compound; system; theory; remark; quadrupole coupling C_Q of ¹⁷O [MHz]
amorphous InGaZnO4; "O atom (bonded to 1 In, 1 Ga and 2 Zn; 2.67 Å from the defect) at an O vacancy (charge +2; the missing O was bonded to 2 In and 2 Ga; nearest metals Ga at 2.2 Å, In at 2.3 Å, Ga at 2.3 Å, In at 2.7 Å and Zn at 3.0 Å)"; HSE06 on r2SCAN geometries; "such values missed their lab check; a learned potential made the glass; includes a lasting rearrangement of the glass; the sign means little, as η is near 1"; -2.75